Calculated properties

1. delafossite CuAlO₂ (#166), under biaxial strain of +2.4% in the (0001) plane: GW (G0W0 from PBE) calculated band gap 3.00 eV
2. Mn₂Sb₂O₅ (#164): PBE+D2 net magnetization 1.11 μ_B/atom
3. SiGe₂Sb₄ (#11): PET-MAD-S 1.6 (machine-learned potential) ΔEf 0.35 eV atom⁻¹
4. CuCoS₂ (#187): DFT (LDA) calculated band gap 0.00 eV